Computed values

| crystal | symmetry | method | result |
|---|---|---|---|
| melilite-type Ba2CdGe2O7 | - | r²SCAN | ab-plane effective electron mass 0.38 mₑ; electron effective mass me* along the c direction 0.46 mₑ |
| Cu2F8Ni | #14 | r2SCAN+U | effective electron mass at 29° to the [101] direction 1.1 mₑ; effective electron mass at 9° to the [10−1] direction 1.9 mₑ; electron m* (∥ b) 39 mₑ |
| As4Ca3P2Sr3 | #189 | r2SCAN+rVV10 | ab-plane effective electron mass 1.6 mₑ; electron effective mass me* along the c direction 0.091 mₑ |
| Ge2O7SrZr | #5 | r²SCAN | electron effective mass me* along the c direction 0.46 mₑ; effective mass of electrons normal to the (100) plane 0.50 mₑ; electron m* (∥ b) 0.59 mₑ |
| MnP4O11 | P21/c | r2SCAN+U | electron effective mass at 5° from the normal to the bc plane 0.53 mₑ; electron m* (∥ b) 0.55 mₑ; electron effective mass at 5° from the c axis 0.61 mₑ |
| C9H10N2O4 | #2 | r2SCAN+rVV10 | electron effective mass at 5° from the normal to the bc plane 8.5 mₑ; electron effective mass m* along a direction tilted 12° from the reciprocal axis b* 23 mₑ; electron effective mass at 12° from the c axis 47 mₑ |
| C18H20 | #14 | r2SCAN+rVV10 | electron m* at 3° relative to the a axis 1.5 mₑ; electron effective mass at 3° from c* 7.3 mₑ; electron m* (∥ b) 17 mₑ |
| Cl6PaV | #12 | r2SCAN+U+rVV10 | effective mass of electrons in the [10−1] direction 1.1 mₑ |
| Cd2Cl7CsK2 | #139 | r2SCAN+rVV10 | ab-plane effective electron mass 0.37 mₑ; electron effective mass me* along the c direction 1.7 mₑ |
| monoclinic HoKO8W2 | - | r²SCAN | effective electron mass at 3° to the [10−1] direction 2.3 mₑ; effective electron mass at 21° to the [101] direction 3.6 mₑ; electron m* (∥ b) 24 mₑ |
| Na2U2O7 | C2/m | r²SCAN | electron m* (∥ b) 8.3 mₑ; electron effective mass me* along the c direction 14 mₑ |
| C8H9N3O2S2 | P-1 | r2SCAN+rVV10 | me* at 9° from b 5.7 mₑ; effective electron mass at 18° to the [101] direction 14 mₑ; effective electron mass at 11° to the [10−1] direction 19 mₑ |
| Ni2O24P6Ti3V | #1 | r2SCAN+U | effective electron mass at 9° to the [111] direction 22 mₑ |
| As2K2O7Pb | #155 | r²SCAN | ab-plane effective electron mass 0.58 mₑ; electron effective mass me* along the c direction 0.45 mₑ |
| CsRb3Ag2Bi2 | Pm | r2SCAN+rVV10 | effective electron mass at 4° to the [101] direction 0.21 mₑ; electron m* (∥ b) 0.22 mₑ; effective mass of electrons in the [10−1] direction 0.27 mₑ |
| Ce2Na3S6Sm | #12 | r²SCAN | effective mass of electrons along the ab-plane normal 1.3 mₑ; electron m* (∥ b) 1.8 mₑ; a-axis electron effective mass 1.8 mₑ |
| YbMgCdP2 | P3m1 | r²SCAN | ab-plane effective electron mass 0.23 mₑ; electron effective mass me* along the c direction 1.5 mₑ |
| La2YTaO7 | Cmcm | r²SCAN | electron effective mass me* along the c direction 0.97 mₑ; electron m* (∥ b) 4.9 mₑ; a-axis electron effective mass 8.2 mₑ |
| C9H13N3OSSn | #4 | r2SCAN+rVV10 | electron effective mass at 16° from c* 6.8 mₑ; electron m* (∥ b) 15 mₑ; electron m* at 16° relative to the a axis 22 mₑ |
| CrI2O10Th | #19 | r²SCAN | electron m* (∥ b) 5.9 mₑ; a-axis electron effective mass 28 mₑ; electron effective mass me* along the c direction 35 mₑ |
| CrLaO6Te | #163 | r2SCAN+U | ab-plane effective electron mass 1.1 mₑ; electron effective mass me* along the c direction 2.7 mₑ |
| CaCuS2TeY | #63 | r²SCAN | a-axis electron effective mass 0.37 mₑ; electron effective mass me* along the c direction 1.1 mₑ; electron m* (∥ b) 2.8 mₑ |
| CaS3Sn2 | #164 | r²SCAN | ab-plane effective electron mass 0.24 mₑ; electron effective mass me* along the c direction 0.48 mₑ |
| La2CuScS5 | Pnma | r²SCAN | electron m* (∥ b) 0.49 mₑ; electron effective mass me* along the c direction 0.55 mₑ; a-axis electron effective mass 1.1 mₑ |